First-principles data

galena (PbS) (space group Fm-3m, #225), (110) surface, 4.2-Å-thick slab
functional: r2SCAN
remark: doubtful: it includes the strain energy of another functional's geometry
surface energy γ: 0.22 J/m^2

(11-20)-oriented Ga2BSbAs2 surface (space group P3m1, #156), 7.8-Å-thick slab
functional: r2SCAN
E_vac − E_CBM: 4.17 eV

(10-10)-oriented hcp Pb surface (space group P6_3/mmc, #194), 12.0-Å-thick slab
functional: PBEsol
E_vac − EF: 3.82 eV
experimental value: Pb (phase not stated): work function 4.25 eV (measured in UHV)

(010)-oriented ordered RhSi0.5Ge0.5 surface (space group Pmc2_1, #26), 19.3-Å-thick slab
functional: r2SCAN
calculated band gap Eg: 0.00 eV

ordered Ga0.5Al0.5ScO3 (space group R3, #146)
functional: PBE0
calculated band gap Eg: 6.95 eV

Ag3PS4 (space group Pmn21)
functional: PBE
remark: doubtful: it includes the strain energy of another functional's geometry
formation energy: -0.17 eV/atom

Ge2Sc2Se5 (space group P-3m1, #164), two-dimensional crystal, layer count 2
functional: rev-vdW-DF2
ionization energy: 5.95 eV

(11-20)-oriented AlNi surface (space group R-3m, #166), 4.1-Å-thick slab
functional: r2SCAN
density of states within about 0.2 eV of the Fermi energy: 0.830 states/eV per atom